Al self-diffusion along the Σ7 (321)[-111] symmetric tilt grain boundary in fcc Al by DFT (r2SCAN) (remark: this method missed its lab check) -> V_Al formation energy 0.35 eV, E^f_SIA (Al) 0.42 eV